Calculated properties

| compound | space group | functional | result |
|---|---|---|---|
| orthorhombic InAsSe3 | Cmc21 | r2SCAN | NLO coefficient d_powder 64.7 pm/V; largest nonlinear optical coefficient d with fundamental and second harmonic polarised in the same direction 102 pm/V; nonlinear optical Miller delta δM 0.049 pm/V |
| monoclinic Ag2CdSiTeSe3 | Cm | r2SCAN | NLO coefficient d_powder 43.1 pm/V; largest nonlinear optical coefficient d with fundamental and second harmonic polarised in the same direction 102 pm/V; nonlinear optical Miller delta δM 0.141 pm/V |
| orthorhombic ordered Ga0.5Al0.5PS4 | P222 | r2SCAN | NLO coefficient d_powder 0.55 pm/V; largest nonlinear optical coefficient d with fundamental and second harmonic polarised in the same direction 0.75 pm/V; nonlinear optical Miller delta δM 0.021 pm/V |
| cubic Cs2Sr2(CO3)3 | I213 | r2SCAN | NLO coefficient d_powder 0.02 pm/V; largest nonlinear optical coefficient d with fundamental and second harmonic polarised in the same direction 0.03 pm/V; refractive index 1.624; nonlinear optical Miller delta δM 0.005 pm/V |